Simulation summary

We ran DFT (r2SCAN) on substitutional As on the P site (AsP) (site 1 of 2) in NaP2SbS6 (P21) (1 in 8) and found that its calculated widest gap near the Fermi level is 2.423 eV and its calculated gap between filled and empty levels is 2.423 eV. We ran HSEsol on monoclinic CaGe2O5 and found that its calculated widest gap near the Fermi level is 4.787 eV and its calculated gap between filled and empty levels is 4.787 eV.